Simulation summary

compound, space group, system, functional, remark, mean electron effective mass [electron masses]
tetragonal LiAgB2S4, I-4, [110]–[001] shear strain: +2.25%, DFT (r2SCAN), -, 0.44
cubic CrAlF6, Fm-3m, -, DFT (r2SCAN), -, 1.62
monoclinic LiGe2P3, Cc, -, TASK, -, 0.26
orthorhombic barium indium oxide, -, "ε_[010] = -1%, uniaxial", DFT (r2SCAN), -, 0.28
Mg2Be4Se3Te3, P3m1, -, hybrid DFT (HSE06), -, 0.37
Ga3Al2As5, I-4m2, +3% uniaxial strain along [100], TPSS, -, 0.06
rhombohedral ordered CdSe0.125Te0.875, R3m, -, DFT (r2SCAN), -, 0.10
orthorhombic BrI, Cmcm, -1% isotropic strain within the (001) plane, optPBE-vdW, doubtful: it relaxed to a cell whose proportions differ from the given one's by over 8%, 0.86
RbVN2, Fd-3m, on the lattice of CsVN2, DFT (r2SCAN), -, 0.25
CdI2-type nickel(IV) oxide, -, [11-20]–[1-100] shear strain: +1.12%, r2SCAN+rVV10, doubtful, 0.76
tetragonal Ti2Au2AlTl, P-4m2, -, r2SCAN+rVV10, doubtful, 0.71
orthorhombic Cu2SiSe2S, Cmc21, -, DFT-PBEsol, -, 0.13
zinc-blende SiGe, F-43m, +2% uniaxial strain along [001], hybrid DFT (HSE06), -, 0.26
Al3AuO6, P-1, at 2 GPa, GLLB-SC, -, 2.82
C3H12AlN, R3m, at 3 GPa, r2SCAN+D3(BJ)-ATM, doubtful, 1.83
triclinic C9H5N, P-1, "+1.5% biaxial strain parallel to (001), zero out-of-plane strain", r2SCAN+D3(BJ), "doubtful: a control may not isolate what it is meant to, or may not be quite as described", 2.08